First-principles data

crystal; symmetry; functional; remark; formation energy [eV per atom]
Al₂Ga₂N₃P; No. 160; DFT-r2SCAN; -; -0.82
O₄PdRe; No. 14; SOGGA11; doubtful: it includes the strain energy of another functional's geometry; -0.60
Sn3SeTe2; Immm; AM05; -; -0.34
Ru2NiSn; P4/mmm; RPA@PBEsol; doubtful: it includes the strain energy of another functional's geometry; 0.06
Ti2TaIr; P4/mmm; RPA@r²SCAN; -; -0.49
Li₃PS₄; No. 121; optB88-vdW; doubtful: it includes the strain energy of another functional's geometry; -1.10
AsBiTl₂; No. 122; DFT-r2SCAN; -; 0.12
Cu₃KLiNaP₂; No. 160; DFT-r2SCAN; -; -0.44
AuHg2AlS4; I-42m; rSCAN; doubtful: it includes the strain energy of another functional's geometry; -0.51
Ag₃IrTa₄; No. 47; DFT-HSE06; -; 0.18
Ag₂BeGeSTe₃; No. 1; DFT (LDA); -; -0.19
KRb2Pb2Cl8; P-1; DFT-PBEsol; -; -1.45
CaSb₄; No. 14; PET-MAD-S 1.6 (machine-learned potential); -; -0.38
HfO₈Ti₂Zr; No. 8; r²SCAN+rVV10; doubtful: it includes the strain energy of another functional's geometry; -3.60
HfPt₃Si₄; No. 6; PET-OMat-S (machine-learned potential); -; -0.58
Hg₂P₄SiSn; No. 40; DFT-r2SCAN; -; -0.01
Ni2CuZn; Fm-3m; PET-OMat-S (machine-learned potential); -; -0.12
In₃Pt; No. 139; PET-OMat-S (machine-learned potential); -; -0.05
Y6RuO12; R-3; optPBE-vdW; -; -3.29
C₂GaGeV₄; No. 187; AM05; -; -0.58
Cd₇MgS₄Se₄; No. 156; DFT-PBEsol; -; -0.68
Al₆CaEu₂Ge₆; No. 162; PET-OMat-S (machine-learned potential); -; -0.42
AgNiSn₂U₂; No. 187; DFT-r2SCAN; -; -0.18
Ag₃Ca₄Ge; No. 166; vdW-DF; doubtful: it includes the strain energy of another functional's geometry; -0.49